First-principles data

[rev-vdW-DF2] adlayer of TiCp on Si-terminated C54-TiSi2(111), 1.36 nm² surface supercell (remark: not checked against measurements): average formation energy per adsorbate at a coverage of 0.7 nm⁻², relative to bulk Ti and gas-phase CH4 and H2 = 3.11 eV, average formation energy per adsorbate at a coverage of 1.5 nm⁻², relative to bulk Ti and gas-phase CH4 and H2 = 3.10 eV, average formation energy per adsorbate at a coverage of 2.2 nm⁻², relative to bulk Ti and gas-phase CH4 and H2 = 3.18 eV, average formation energy per adsorbate at a coverage of 2.9 nm⁻², relative to bulk Ti and gas-phase CH4 and H2 = 3.21 eV, average formation energy per adsorbate at a coverage of 4.4 nm⁻², relative to bulk Ti and gas-phase CH4 and H2 = 4.13 eV
[optB88-vdW//rev-vdW-DF2] elementary step Al(C2H5)3* + TaCl5* → Al(C2H5)3Cl* + TaCl4* on Al-terminated Al3Ta(110) (remark: the same calculation in rev-vdW-DF2 missed its lab check; the program warned about an electronic state; close to its periodic image, so may depend on the cell's size; a lower path, on which other bonds change too, may exist; a much lower path may exist; no saddle was found on the path; further bonds break past the saddle): maximum energy along the proposed reaction path, relative to the separately adsorbed reactants = 1.50 eV